- reduced-density amorphous InGaZnO4 (ρ = 5.53 g cm⁻³), Ga atom (neighbours O at 1.76, 1.82 and 1.94 Å; H at 1.72 Å; nearest metal Zn at 3.03 Å; 1.72 Å from the defect) at an O vacancy holding one H (charge +1; as H on metal; the missing O was bonded to 1 In and 2 Ga; nearest metals Ga at 1.8 Å, Ga at 1.8 Å, In at 2.2 Å, Zn at 3.4 Å and In at 3.4 Å): r2SCAN (remark: such values missed their lab check; a learned potential made the glass) ⁷¹Ga quadrupole coupling constant (C_Q) -30.2 MHz, EFG tensor asymmetry 0.78